Calculated properties

| Compound | Symmetry | Method | Hole eff. mass (directional harmonic avg.) [m₀] | Shear modulus (VRH average) [GPa] | Isotropic Young's modulus in the Voigt–Reuss–Hill (VRH) scheme [GPa] | max. Γ phonon freq. (computed cell) [1/cm] | Formation energy referenced to the Pmmn phases of KLi2As and KLi2Bi [meV per atom] | Poisson's ratio νH in the Hill approximation |
|---|---|---|---|---|---|---|---|---|
| K2Li4BiAs | Pmm2 | DFT-PBEsol | 0.204 | 11.53 | 28.63 | 425.7 | 10.90 | 0.241 |